With r2SCAN+rVV10, we obtain for the band of the Si-O stretch of OH bonded to Si (mixed with the bend of OH bonded to Si; motion of the slab's own bonds; 7 modes per cell) at the reacting site before the step O-H* + Si(nPr)(OMe)3 → O-Si(OMe)3* + C3H8 on hydroxylated (101) face of α-cristobalite SiO2 with 4.9 OH nm⁻² present as single silanols (1.6 nm² cell) (remark: not checked against measurements) an infrared intensity (per cell, field normal to the surface) of 590 km/mol.